Simulation summary

amorphous SiO₂ with 4.1 F/nm², ligand transfer F* + Si(CH3)4 → CH3* + SiF(CH3)3, which hands CH3 to a top Si atom (originally bonded to 3 O and 1 F), A = 1.45 nm² per surface cell by transition-state theory on ωB97M-V//r2SCAN+rVV10 with a CCSD(T) cluster correction (remark: r2SCAN+rVV10 missed its lab check on barriers; one patch of a glass that a learned potential made) → log10 k_ads→TS (s⁻¹) at 150 °C, adsorbed state as reactant -21.6, log10 k_ads→TS (s⁻¹) at 250 °C, adsorbed state as reactant -15.1, log10 k_ads→TS (s⁻¹) at 350 °C, adsorbed state as reactant -10.8
unsupported 6-cation-layer Hf₀.₅Zr₀.₅O₂ (110) slab cleaved from the tetragonal P42/nmc phase, indexed on a 3.6 × 3.6 × 5.2 Å cell, Hf and Zr in alternate planes, at +1.5% biaxial strain, bare, held to its symmetry by one-shot HSE06 on r2SCAN+rVV10 orbitals and geometries (remark: not checked against measurements) → E_bulk(parent crystal, same strain) − E_bulk(monoclinic P21/c, unstrained) 145.6 meV per cation
a-InGaZnO₄ (cooling rate 270 K/ps), O atom (bonded to 2 In and 1 Ga; 3.13 Å from the defect) at an O vacancy (charge 0; the missing O was bonded to 2 In and 1 Ga; nearest metals Ga at 1.7 Å, In at 2.0 Å, In at 2.5 Å, Zn at 2.9 Å and In at 3.0 Å) by DFT-r2SCAN (remark: such values missed their lab check; a learned potential made the glass) → C_Q(¹⁷O) 4.45 MHz, EFG tensor asymmetry 0.57
gas-phase proton-transfer reaction RhH(CO)₄ + HCl → RhCl(CO)₄ + H₂ by PBE0-D3(BJ)//ωB97X-D3(BJ) (remark: the same calculation in ωB97M-V missed its lab check on transition metals' reaction enthalpies) → enthalpy change of the reaction at 298 K 12.6 kJ/mol
the gas-phase dissociation MoF2Cl3⁺ → MoFCl3 + F⁺ by ωB97M-V//ωB97X-D3(BJ) (remark: not checked against measurements) → ΔE_diss(0 K) 11.28 eV
amorphous InGaZnO_x (In/Ga/Zn molar ratio 1/1/2), O atom (bonded to 1 In, 1 Ga and 2 Zn; 3.00 Å from the defect) at an O vacancy (charge +2; the missing O was bonded to 1 In, 1 Ga and 2 Zn; nearest metals Zn at 2.4 Å, In at 2.5 Å, Zn at 2.7 Å, Zn at 2.9 Å and Ga at 3.0 Å) by DFT-r2SCAN (remark: such values missed their lab check; a learned potential made the glass; includes a lasting rearrangement of the glass) → C_Q(¹⁷O) 2.84 MHz, EFG tensor asymmetry 0.25
the reaction Al(C2H5)F* → AlF* + C2H5* on Al/Ni-terminated NiAl(110) by r2SCAN+rVV10//rev-vdW-DF2 (remark: the same calculation in rev-vdW-DF2 missed its lab check; the saddle has no imaginary mode on a rigid slab; the top lies below the separated reactants or products) → forward barrier Ea,fwd, referenced to the adsorbed reactant 0.85 eV
clean TiO₂-terminated (001) surface of tetragonal SrTiO₃, etch step *OH + *OH → *O + H2O(g) (H2O forming from OH and a neighbouring OH; once the site has reacted with 2 HBr), A = 1.21 nm² per surface cell by r2SCAN+rVV10 (remark: not checked against measurements; the initial surface may have a lower form) → energy barrier 0.92 eV, reverse barrier from the adsorbed products 0.15 eV